Simulation summary

| formula | symmetry | theory | volume per atom [Å^3/atom] |
|---|---|---|---|
| TaW3 | R-3m | EAM (force field) | 16.3 |
| Ga2AlNAs2 | Imm2 | PET-OMat-S (machine-learned potential) | 18.7 |
| Mg4S2SeTe | P3m1 | PET-MAD-S 1.6 (machine-learned potential) | 26.1 |
| ordered In0.5Al0.5P0.5As0.5 | R3m | PBE | 24.8 |
| Mg6Te5Se | P31m | PET-OMat-S (machine-learned potential) | 33.1 |
| Al2PAs | R3m | SevenNet-l3i5 (machine-learned potential) | 22.0 |
| Zr2Rh | I4/mcm | r2SCAN | 19.9 |
| In3PAs2 | P3m1 | PBEsol | 27.2 |
| Ta3WO8 | C2/m | PBEsol | 11.5 |
| CaMg2AsN | C2/m | r2SCAN | 21.2 |
| ordered Sn0.25Ge0.25Si0.5O2 | P1 | PBEsol | 15.4 |
| Ta2NbN3 | P-62m | PET-MAD-S 1.6 (machine-learned potential) | 11.4 |
| ordered Cd0.5Mg0.125Zn0.375Te | I-4m2 | PET-OMAD-S+D3(BJ) (machine-learned potential) | 30.5 |
| InGa2Al3P6 | Cm | PBEsol | 21.1 |
| trigonal Mg3Bi2 | - | PBE | 28.6 |
| ordered Sn0.5Ge0.5BiSbTe4 | P2 | r2SCAN | 34.7 |